rev-vdW-DF2 run on reaction Ir(cyclo[CCH2CH2CHCHCH2CH2CH])(Cp)* → Ir(Cp)* + cyclo[CCH2CH2CHCHCH2CH2CH]* on Ir(211) (remark: the barrier may be far too high, as the path may not begin at the reactant's lowest pose) finished: breaking Ir-C bond distance at the TS = 2.77 angstrom, magnitude of the imaginary frequency at the transition state in the rigid-slab approximation = 45 1/cm, Q_ads^TS (Bader, net) = -0.29 e, ZPE correction to the forward barrier = -0.12 eV